{"formula": "ZrO₂/Hf₃Ga interface", "xc": "r²SCAN", "remark": "a learned potential made the glass", "Φm of the separated electrode [eV]": 3.61, "unrelaxed work of separation [J m-2]": 4.08}